Calculated properties

At the r2SCAN on HSE06 geometries level, the aluminum–vacancy complex (AlZr–VO) in monoclinic ZrHfO₄ (Pc) (polar orthorhombic phase, Hf and Zr in alternate (001) planes, charge +2, spin 1/2, on the O site with 2 Hf and 2 Zr at a mean 2.19 Å, about C1 symmetry, nucleus: Al with 6 O at 1.92 to 1.98 Å, part of the defect, 1.95 Å from the atom with the most spin) (remark: the isotropic part lacks core polarization) shows an a_iso(²⁷Al) of -23.8 MHz and an axial part b of the aluminum-27 hyperfine interaction (A∥ = A_iso + 2b) of 0.83 MHz.
According to rev-vdW-DF2, O adatom on Rh(211) has a shortest O–Rh bond length between adsorbate and surface of 1.88 angstrom.
According to B2GP-PLYP-D3(BJ)//ωB97X-D3(BJ), the gas-phase dissociation Sn(NHMe)(NEtMe) → Sn(NHMe) + NEtMe (remark: not checked against measurements) has a bond dissociation energy D_0 of 2.68 eV.
At the LAK on r2SCAN geometries level, a Zn atom (bonded to 4 O; 2.53 Å from the defect) at an O vacancy (charge +2; the missing O was bonded to 1 In, 2 Ga and 1 Zn; nearest metals In at 2.4 Å, Ga at 2.5 Å, Zn at 2.5 Å, Ga at 2.7 Å and Ga at 3.3 Å) in low-density amorphous structure of InGaZnO₄ at 5.53 grams per cubic centimetre (remark: such values missed their lab check; a learned potential made the glass) shows a ⁶⁷Zn quadrupolar coupling constant C_Q of -33.9 MHz.
According to transition-state theory on rev-vdW-DF2//r2SCAN+rVV10, H2O adsorbed on a full inhibitor layer of butanethiol (bound by BuSH + OH* → C4H9S* + H2O; 3.0 per nm²) on hydroxylated monoclinic ZrO2(-111), with 4.5 bridging OH per nm² (1.33 nm² cell) (remark: r2SCAN+rVV10 missed its lab check on layers' densities and losses) has an Arrhenius parameter E_a of molecular desorption at 250 °C of 0.69 eV, a lg(k_des/s⁻¹), molecular desorption, T = 150 °C of 8.1, a lg(k_des/s⁻¹), molecular desorption, T = 250 °C of 9.7, a lg(k_des/s⁻¹), molecular desorption, T = 350 °C of 10.7 and a lg(k_des/s⁻¹), molecular desorption, T = 450 °C of 11.5.
According to ωB97M-V//ωB97X-D3(BJ), gaseous Sb(NH2)2 (name: diamidoantimony) has a Sb 5p component of the MO emptied upon vertical ionization of 79 %, a N 2p component of the MO emptied upon vertical ionization of 16 % and a root-mean-square orbital radius r_rms of the electron removed by vertical ionization of 1.8 angstrom.
According to rev-vdW-DF2, the reaction CH3C(O)NC* → CH2C(O)NC* + H* on Ru(10-15) (remark: this method missed its lab check) has an activation energy (E_a) relative to the adsorbed reactant state of 0.44 eV.
According to r²SCAN, the sodium–vacancy complex (NaZn–VO) in ZnO (charge state -1) (remark: the vacancy's electrons may be shared out unevenly) has an average Bader charge of 2 Zn atoms 4.1 Å from the defect center of 1.27 e.
At the r2SCAN-D4//ωB97X-D3(BJ) level, the gas-phase dissociative electron attachment e⁻ + In(iPr)3 → In(iPr)2⁻ + iPr (remark: not checked against measurements) shows a minimum energy thermochemically required for the reaction at 0 K of 0.56 eV.
At the PBE0-D3(BJ)//ωB97X-D3(BJ) level, the gas-phase dissociative ionization e⁻ + WOCl4(PMe3) → WCl4(PMe3)⁺ + O + 2 e⁻ (remark: not checked against measurements) shows a minimum energy thermochemically required for the reaction at 0 K of 12.64 eV.
According to CCSD(T)//ωB97X-D3(BJ), gaseous BF(OH2) (name: aquafluoroboron) (remark: not checked against measurements; the neutral has a lower form) has a vertical IP of 10.67 eV, an adiabatic ionisation energy of 8.15 eV and an AEA to a weakly bound anionic complex of fragments of 2.24 eV.
At the RPBE//rev-vdW-DF2 level, the reaction Ni(CH2CHCH2)(Cp)* → Ni(cyclo[CCHCHCHCH])(CH2CHCH2)* + H* on Al/Ni-terminated NiAl(110) (remark: this method puts whole depositions too far uphill) shows a reaction energy relative to isolated adsorbed species, without coadsorbate interactions of 0.15 eV.
According to harmonic transition-state theory on r2SCAN+rVV10//rev-vdW-DF2, the decomposition of surface-bound MoOCl₄ to surface-bound MoOCl₃ and Cl on Mo(321) with 10.8 coadsorbed O atoms per nm² (simulation cell of 1.11 nm² in the surface plane) (remark: the same calculation in rev-vdW-DF2 missed its lab check on clean surfaces' barriers; the barrier may be too high, as the path starts above the reactants' lowest state; the layer rearranges into a higher form than its reference, and a lower one may exist; may be too fast, as any rise to the separated fragments isn't counted) has a decadic logarithm of the reactive sticking coefficient at 300 °C in the absence of blocking by the layer of 0.0.
According to ωB97M-V//ωB97X-D3(BJ), the dissociation of gas-phase SiOClBr⁺ into SiOCl⁺ and Br (remark: not checked against measurements) has a dissociation energy D_0 of 2.37 eV.
According to r2SCAN molecular dynamics, one impact of a neutral 15 eV Ar atom on restructured a-Si₃N₄ with NH₂ and NH (incident along the normal, on a line that passes 1.12 Å from N 4.2 Å below the top and 0.41 Å from Si 5.2 Å below the top, slab at 0 K) (remark: one trajectory, not a mean; a learned potential made the glass) has a maximum depth d_max of Ar below the topmost host atom (negative above it) of 3.81 angstrom, a closest-approach distance r_min of the projectile to any hydrogen atom of 2.00 angstrom, a closest-approach distance r_min of the projectile to any nitrogen atom of 1.99 angstrom and a closest-approach distance r_min of the projectile to any silicon atom of 2.04 angstrom.
According to r²SCAN, an oxygen vacancy defect (VO) in hexagonal La₂O₃ (energetically preferred configuration in each charge state) (remark: not checked against measurements) has a relaxation volume ΔV_rel of the +1 charge state, Fermi energy at the valence band edge of 4.5 Å^3 and a relaxation volume (charge state +1, electron reservoir at the CBM) of 4.8 Å^3.
At the r²SCAN level, O vacancy near the amorphous HfO₂/amorphous In₂O₃ interface (1.0 Å into the amorphous HfO2 from interface 1, total charge +2, reaction: among the atoms of H in the O vacancy + H on a nearby anion, a step that breaks In-H, Hf-H and O-H and forms In-H, Hf-H and O-H) (remark: one path at one site in one model; not checked against measurements) shows a ΔE_rxn of 0.00 eV.
At the HSE06 level, O_i in the interfacial region of SiO₂ on Si(110) (0.3 Å from interface 1 into the Si, q = +2: bonded to 3 Si, q = 0: bonded to 2 Si) (remark: one site in one model; one charge is only metastable; its depth differs with its charge; this method missed its lab check) shows an ε(+2/0) − E_VBM, Si of -0.66 eV, an E_CBM(Si) − ε(+2/0) of 1.79 eV, a thermodynamic transition level ε(+2/0) relative to the valence band maximum of amorphous SiO₂ of 2.87 eV, a CTL (+2/0) depth below the a-SiO₂ CBM of 4.60 eV, an ε(+1/0) − E_VBM, Si of -1.47 eV and an E_CBM(Si) − ε(+1/0) of 2.59 eV.
At the r2SCAN+rVV10 level, Ta(NMe2)5 adsorbed on bare Ge(100), with buckled dimers (p(2×2)) (coverage 0.78 per nm², reacted: split into TaC8H24N4 (on Ge) and C2H6N (on Ge), 1 Ta-N bond opened) (remark: this method missed its lab check; other products may be lower) shows a reactive adsorption energy from the gas (negative if exothermic) of -2.09 eV.
According to PBEsol ΔSCF on r2SCAN+rVV10 geometries, a C atom (bonded to 3 H and Si; one of 3 alike) of intact adsorbed SiMe3(NMe2) on F–Si(100)(2×1) with one Si–F bond per dimer atom (surface concentration Γ = 0.85 nm⁻²) (remark: not checked against measurements) has a C 1s BE shift referenced to C attached to 3 H and one Si in TMSDMA vapor of 0.57 eV.
At the r²SCAN level, V_O with added F near the a-Al₂O₃/a-In₃GaZn₂O₈ interface (2.2 Å into the a-Al₂O₃ from interface 1) (remark: one site in one model; a nearby site is lower; a lower state of another sort isn't counted; a lower structure may be missing; not checked against measurements) shows a passivation energy with respect to molecular F₂ for E_F at midgap of amorphous In₃GaZn₂O₈ (exothermic < 0) of -4.29 eV and a reaction energy of passivation by HF with release of 1/2 H₂, Fermi level at midgap of amorphous In₃GaZn₂O₈ (negative = exothermic) of -1.47 eV.
At the HSE06 on r2SCAN geometries level, an O atom (bonded to 3 In and 2 Zn at 2.00 to 2.45 Å) in amorphous 3:2:1 indium-gallium-zinc oxide (non-defective cell, melt-quench realization 2) (remark: such values missed their lab check; a learned potential made the glass) shows a ¹⁷O quadrupole coupling C_Q (eQV_zz/h) of 1.19 MHz.
According to ωB97M(2) with measured sublimation enthalpies and rev-vdW-DF2's formation energy of the solid, the reaction Ti(CH3)2Cp2(g) + 4 SiHCl3(g) + 4 H2(g) → TiSi2(s) + 2 SiCl4(g) + 6 C2H4(g) + 4 HCl(g) (remark: the same calculation in ωB97M-V missed its lab check) has an enthalpy change of the reaction at 298 K of 3.96 eV.
At the ωB97M-V//ωB97X-D3(BJ) level, the gas-phase dissociation Rh(Me-amd) → Rh + Me-amd (Me-amd: N,N'-dimethylacetamidinato) (remark: not checked against measurements; a ground state's spin is unsure; an atom's spin-orbit lowering may be too small) shows a bond dissociation energy D_0 of 3.01 eV.
At the r²SCAN level, an O atom (bonded to 3 In at 2.01 to 2.12 Å) in amorphous 2:1:1 indium-gallium-zinc oxide (non-defective cell, melt-quench realization 1) (remark: such values missed their lab check; a learned potential made the glass) shows a ¹⁷O quadrupole coupling C_Q (eQV_zz/h) of 5.00 MHz and an electric field gradient asymmetry parameter of 0.47.
According to HSE06 (partly with r2SCAN force constants) + T-matrix and Boltzmann transport, aluminum at the gallium position (AlGa) in GaN (1 × 10²⁰ neutral defects per cubic centimeter) (remark: the same calculation in r2SCAN missed its lab check) has an average inverse relaxation time for phonon-defect scattering at 1 THz (force-constant change ΔK only) of 0.00056 ns⁻¹, an average inverse relaxation time for phonon-defect scattering at 1.5 THz (force-constant change ΔK only) of 0.0029 ns⁻¹, an average inverse relaxation time for phonon-defect scattering at 2 THz (force-constant change ΔK only) of 0.010 ns⁻¹, an average inverse relaxation time for phonon-defect scattering at 3 THz (force-constant change ΔK only) of 0.074 ns⁻¹, an average inverse relaxation time for phonon-defect scattering at 4 THz (force-constant change ΔK only) of 0.53 ns⁻¹ and an average inverse relaxation time for phonon-defect scattering at 6 THz (force-constant change ΔK only) of 4.8 ns⁻¹.
According to PBEsol, Ruddlesden-Popper Sr2TiO4 with 1 Ba for Sr in 4 formula units (stress-free, space group P4mm, the ideal Ruddlesden-Popper cell's axes a ≤ b, single domain at 0 K and fixed strain) (remark: the same calculation in r2SCAN+rVV10 missed its lab check; the cell is polar, so this may be a frozen ferroelectric's response) has an average static dielectric constant of 82.6, a static relative permittivity along the a axis of 114, an ε_b(0) of 114 and a static ε_r along c of 20.7.
According to DD-r2SCAN, chromium at the aluminum position (CrAl) in α-Al₂O₃ (spin-polarized, total moment 3 μB at charge state 0 and 4 μB at charge state -1) (remark: such barriers missed their lab check, and real ones can be far lower) has a nonradiative electron capture barrier in the Marcus approximation, charge state 0 before capture of 0.36 eV.
According to scalar-relativistic Hartree-Fock, an isolated neutral Na–P atom pair (lowest state found, referenced to the free atoms) (remark: not checked against measurements) has an E_int at R = 1.4 Å of 12.03 eV, an E_int at R = 1.5 Å of 9.315 eV, an E_int at R = 1.6 Å of 6.972 eV, an E_int at R = 1.8 Å of 3.575 eV, an E_int at R = 2 Å of 1.699 eV and an E_int at R = 2.2 Å of 0.507 eV.
According to ωB97X-D3(BJ), gaseous SBr2 (name: sulfur dibromide) has a central atom–ligand distance d(S–Br) of 2.165 angstrom and a Br–S–Br angle of 103 degrees.
According to LAK + Landauer transport, the asymmetric (5̄ 3̄ 4)/(3̄ 2 1) boundary between θ-CuAl₂ grains misoriented by 31° with carbon in interstitial boundary sites (95 sites prescreened with a machine-learned potential, this one at rank 3 from the most stable, 0.91 solute atoms per square nanometre) (remark: the same calculation in r2SCAN missed its lab check on pure metals' clean boundaries) has an impurity-induced excess boundary resistance (resistance × area) of 0.069 fΩ m², a specific resistance (resistance × area) of 1.10 fΩ m², an average reflection probability R for electrons incident from the (5̄ 3̄ 4) grain of 51.4 %, an average reflection probability R for electrons incident from the (3̄ 2 1) grain of 49.9 % and a Landauer conductance per unit cross-sectional area of 0.4588 ×10¹⁵ S/m².
According to rev-vdW-DF2 on r2SCAN+rVV10 geometries, one Mo atom on free-standing monolayer 1H-MoS2 with a vacancy of one Mo and all its six S neighbours (remark: the same calculation in r2SCAN+rVV10 missed its lab check; the empty opening is metastable) has a binding energy at the most stable site, relative to the free atom (positive = bound) of 7.51 eV, a transition-state energy for penetration relative to the free atom of -6.81 eV, an energy at the most stable site relative to an adatom on the pristine sheet of -5.80 eV and an energy of the penetration transition state referenced to the adatom on the pristine sheet of -5.10 eV.